Computed values

We ran rev-vdW-DF2 on MnFeBr6 (space group R3) (+3.6% biaxial strain in the (0001) plane, other dimensions held) and found that its average nearest-neighbour interatomic distance is 2.522 angstrom, its shortest Br–neighbor distance in the first coordination shell is 2.514 angstrom and its longest Br–neighbour distance in the first coordination sphere is 2.581 angstrom.
We ran PBEsol on GeC (space group Fm$\bar{3}$m) (lattice fixed to that of SiC) and found that its average nearest-neighbour interatomic distance is 2.018 angstrom and its ⟨d$_{NN}$⟩ (Ge site, 6-fold coordination) is 2.018 angstrom.
When MoNbN2 (space group P4/mmm) (on the lattice of ZrNbN2) is calculated with PBEsol, the average nearest-neighbour interatomic distance is 2.227 angstrom and the ⟨d$_{NN}$⟩ (Mo site, 6-fold coordination) is 2.228 angstrom.
When NiAs-type AuSn (+2% strain along [11$\bar{2}$0], no Poisson relaxation) is calculated with r²SCAN, the average nearest-neighbour interatomic distance is 2.849 angstrom, the shortest Au–neighbor distance in the first coordination shell is 2.800 angstrom and the longest Au–neighbour distance in the first coordination sphere is 2.904 angstrom.